Computed values

According to RPBE, ScPdAu<sub>2</sub>(1 1 1) (P4/mmm) (remark: relaxed again to a volume 8% larger than its try's) has a DFT-RPBE adsorption energy E<sub>ads</sub> of C of 4.12 eV, an adsorption energy of CH<sub>3</sub> calculated with the RPBE functional of 0.94 eV and a RPBE adsorption energy difference ΔE_C − ΔE_CH<sub>3</sub> of 3.18 eV.
According to PBEsol, LaAl<sub>6</sub> (Cmmm) has an E<sub>form</sub> of -0.18 eV atom⁻¹.
According to r2SCAN, Pt<sub>2</sub>Sc<sub>2</sub>O<sub>7</sub> (Fd-3m) has an E<sub>form</sub> of -2.15 eV atom⁻¹.
At the r2SCAN+rVV10 (on a learned potential's structures, which DFT didn't relax again where its forces were small, with any size correction from that potential's own relaxations) level, Na<sub>2</sub>HgCl<sub>4</sub> (Pbam) (ion: Na, by: vacancy, directions: 1) shows an activation energy for sodium vacancy hopping of 0.20 eV.
According to r2SCAN, Si: silicon with 3 H added, structure e30463 has an energy referenced to the starting point of -0.15 eV.
At the r2SCAN+rVV10 level, ZrS<sub>2</sub>Cl<sub>2</sub>(0 0 1) (P-1) shows a semilocal IP of 6.36 eV and a semi-local DFT electron affinity (EA) of 4.66 eV.
At the r2SCAN level, C15 ZrNi<sub>2</sub> shows a net magnetic moment μ of 0.00 μ_B/atom.
According to r2SCAN, Sc2Mo3Ge4 (Pnma) has a volumetric mass density of 7.49 g cm⁻³, an E<sub>compound</sub> − E<sub>competing</sub> phases of -90 meV/atom, a cohesive energy (E<sub>coh</sub>) of 5.07 eV atom⁻¹ and a N(E<sub>F</sub>) of 0.34 per eV per atom.